Calculated properties

r2SCAN gives V6Au6Al2C3 in P-3m1 an energy of formation of -0.39 eV per atom.
optB86b-vdW gives trigonal AlGaPSe in P3̄m1, #164 an energy of formation of -0.61 eV per atom.
r2SCAN gives chalcopyrite magnesium silicon arsenide an energy of formation of -0.42 eV per atom.
optB86b-vdW gives trigonal BiSbBr₆ in P312, #149 an energy of formation of -0.66 eV per atom.
r2SCAN predicts that YAsS in P21/m (no spin) has an energy of formation of -1.79 eV per atom.
PBE gives hexagonal AcLa₂ in P6/mmm, #191 an energy of formation of 0.02 eV per atom.
r2SCAN gives cubic PtSrLiSb in F4̄3m, #216 an energy of formation of -0.73 eV per atom.
r2SCAN gives tetragonal NbBa₂KO₅ in I4/mcm, #140 an energy of formation of -2.79 eV per atom.
r2SCAN predicts that orthorhombic PbNi₂Ho₂ in Cmmm, #65 has an energy of formation of -0.55 eV per atom.
r²SCAN+rVV10 gives cubic PdK₂H₆ in Fm3̄m, #225 an energy of formation of -0.29 eV per atom.
r2SCAN gives tetragonal ThP₂S₆ in P4₂/m, #84 an energy of formation of -1.00 eV per atom.
r2SCAN gives tetragonal CeBaN₂ in P4/nmm, #129 an energy of formation of -1.25 eV per atom.
r2SCAN predicts that monoclinic ZnTl₂F₄ in C2/m, #12 has an energy of formation of -2.18 eV per atom.
Measurements on NaCrO2 (R-3m) find a formation enthalpy of -208.9 kcal/mol, or -2.265 eV/atom (298 K). r²SCAN+U gives O3-sodium chromite an energy of formation of -2.27 eV per atom.
r²SCAN+rVV10 gives monoclinic NbTiSe₄ in Cm, #8 an energy of formation of -1.07 eV per atom.
r²SCAN+D4 predicts that trigonal HfLu₂O₄I₂ in P3̄m1, #164 has an energy of formation of -3.14 eV per atom.
r2SCAN gives AlSi38BC38N2 in Pm an energy of formation of -0.32 eV per atom.
r2SCAN gives KPd5Pb3 in P4/mmm an energy of formation of -0.31 eV per atom.
HSE06+D3 gives tetragonal ScOBr (scandium oxybromide) in P4/nmm, #129 an energy of formation of -2.80 eV per atom.
r2SCAN gives tetragonal Pt₂Hf₂Ca in I4/mmm, #139 (without spin polarization) an energy of formation of -0.91 eV per atom.
r²SCAN+rVV10 gives monoclinic Pb₂TlO₂Cl₃ in C2/m, #12 an energy of formation of -1.23 eV per atom.
r2SCAN predicts that Cs3AlS3 in C2/m has an energy of formation of -1.50 eV per atom.
r2SCAN gives RuSb in Pnma an energy of formation of -0.15 eV per atom.
r2SCAN gives Ta2MoBeB5 in C2 an energy of formation of -0.58 eV per atom.
r²SCAN+rVV10 gives rhombohedral Al₂MgSe₂S₂ in R3̄m, #166 an energy of formation of -1.16 eV per atom.
r²SCAN+rVV10 predicts that Ca3Sn4S7 in Imm2 has an energy of formation of -1.33 eV per atom.
r²SCAN+rVV10 gives trigonal CdYNaF₆ in P3, #143 an energy of formation of -3.55 eV per atom.
r2SCAN gives LaAsTe in P21/m (no spin) an energy of formation of -1.47 eV per atom.
Experimentally, CaS (cubic, Fm-3m) has a formation enthalpy of -482 kJ/mol. r2SCAN predicts that CaS in F-43m has an energy of formation of -2.14 eV per atom.
r²SCAN+U predicts that cubic ZnCo₂O₄ (zinc cobaltite) in Fd3̄m, #227 has an energy of formation of -1.44 eV per atom.
r²SCAN+rVV10 gives trigonal Mn₂SCl₂ in P3̄m1, #164 an energy of formation of -1.43 eV per atom.
PBE predicts that orthorhombic Tc₄AcSi₂ in Cmmm, #65 has an energy of formation of -0.44 eV per atom.